Simulation summary

At the DD-PBE0 on HSE06 geometries level, Li on Al's site next to interstitial H in wurtzite AlN (P63mc) (charge 0, spin 1/2, about Cs symmetry, nucleus: N with 3 Al at 1.82 to 1.85 Å and 1 Li at 1.89 Å, 3.41 Å from the atom with the most spin, mean of 2 alike) shows an isotropic ¹⁴N hyperfine coupling a of 1.28 MHz, an axial ¹⁴N hyperfine coupling b (A∥ = a + 2b) of 1.40 MHz, a quadrupole coupling eQVzz/h of ¹⁴N of -0.59 MHz and a net spin on the atom (in its Voronoi cell) of 0.024 electrons.